DFT results

* rhombohedral Ti<sub>3</sub>TaNb<sub>3</sub>C<sub>7</sub> (space group R3m, No. 160): HSE06 DOS within ~0.4 eV of E<sub>F</sub> 0.237 states/eV per atom
* rhombohedral Mg<sub>5</sub>Ta<sub>3</sub>N<sub>8</sub> (space group R-3m, No. 166), neutral O at an interstitial site (O<sub>i</sub>), 32-site supercell: HSE06 DOS within ~0.4 eV of E<sub>F</sub> 0.128 states/eV per atom
* hexagonal Tb<sub>2</sub>NiAs<sub>2</sub> (space group P6<sub>3</sub>/mmc, No. 194), P dopant on an As site (P<sub>As</sub>) (3-fold site), substituted fraction x = 1/12: r2SCAN DOS within ~0.4 eV of E<sub>F</sub> 0.485 states/eV per atom, spin polarisation near the Fermi level -41.10 %, total spin moment per cell 72.22 Bohr magnetons, maximum local spin moment 5.982 Bohr magnetons
* tetragonal Ca<sub>4</sub>MgAg<sub>3</sub> (space group P4/mmm, No. 123), neutral missing Ca atom (v<sub>Ca</sub>), 32-site supercell: HSE06 DOS within ~0.4 eV of E<sub>F</sub> 0.558 states/eV per atom
* monoclinic Mo<sub>3</sub>WReS<sub>9</sub>Te (space group Cm, No. 8): HSE06+D3(BJ) DOS within ~0.4 eV of E<sub>F</sub> 0.216 states/eV per atom, spin polarisation near the Fermi level 17.45 %, maximum local spin moment 0.558 Bohr magnetons, ΔE<sub>mix</sub> vs. Cm Mo<sub>4</sub>ReS<sub>9</sub>Te and Cm W<sub>4</sub>ReS<sub>9</sub>Te -3.309 meV atom⁻¹
* gamma-TiAl, Hg dopant on an Al site (Hg<sub>Al</sub>), substituted fraction x = 1/16: PBEsol DOS within ~0.4 eV of E<sub>F</sub> 0.886 states/eV per atom
* cubic BaFeO<sub>3</sub>: HSE06 DOS within ~0.4 eV of E<sub>F</sub> 0.098 states/eV per atom, spin polarisation near the Fermi level 93.12 %, maximum local spin moment 3.726 Bohr magnetons
* triclinic Sn<sub>5</sub>SiGe<sub>6</sub> (space group P1, No. 1): HSE06 DOS within ~0.4 eV of E<sub>F</sub> 0.051 states/eV per atom
* Ba2Pd4InSn3 (space group C222): v2-sregTM DOS within ~0.4 eV of E<sub>F</sub> 0.591 states/eV per atom
* NbW6 (space group C2/m): r2SCAN DOS within ~0.4 eV of E<sub>F</sub> 0.373 states/eV per atom
* cubic Cu<sub>7</sub>Sn (space group Fm-3m, No. 225), Sb dopant on a Sn site (Sb<sub>Sn</sub>), substituted fraction x = 1/4: LDA DOS within ~0.4 eV of E<sub>F</sub> 0.300 states/eV per atom
* tetragonal ZrS (space group P4/nmm, No. 129), Li dopant on a Zr site (Li<sub>Zr</sub>), dopant: Li, 25%: r2SCAN DOS within ~0.4 eV of E<sub>F</sub> 0.450 states/eV per atom
* hexagonal Ti<sub>3</sub>InN<sub>2</sub> (space group P6<sub>3</sub>/mmc, No. 194), neutral Ti self-interstitial (Ti<sub>i</sub>), 48-site supercell: HSE06 DOS within ~0.4 eV of E<sub>F</sub> 0.396 states/eV per atom
* Mn4GeS8 (space group R-3m): r2SCAN DOS within ~0.4 eV of E<sub>F</sub> 0.319 states/eV per atom, spin polarisation near the Fermi level 85.47 %, maximum local spin moment 4.163 Bohr magnetons
* tetragonal Zr<sub>4</sub>Ni<sub>4</sub>LiAg (space group P4/m, No. 83): HSE06 DOS within ~0.4 eV of E<sub>F</sub> 0.485 states/eV per atom
* monoclinic Ti<sub>3</sub>CoAl<sub>8</sub> (space group P2/m, No. 10): PBEsol DOS within ~0.4 eV of E<sub>F</sub> 0.489 states/eV per atom